DFT results

PBEsol ΔSCF on r²SCAN+rVV10 geometries predicts that a C atom (in a molecule with no bond to the surface; bonded to H and 2 N; C-N 1.33 Å) of intact adsorbed 1,2,4-triazole on (101) face of alpha-cristobalite SiO2 carrying 4.9 hydroxyls per square nanometre as single silanols (adsorbed at an areal density of 0.61/nm²) (remark: its lab check passed, but had no case like this) has a C 1s binding energy (referenced to the vacuum level of the adsorbate-free surface, calibrated to one measured line) of 292.93 eV.